Computed values

Crystal; Symmetry; Method; Remark; V–neighbour distance averaged over the 2 closest atoms [angstrom]
V3FeMn2Ge2N2; Fmm2; PBEsol; doubtful; 1.950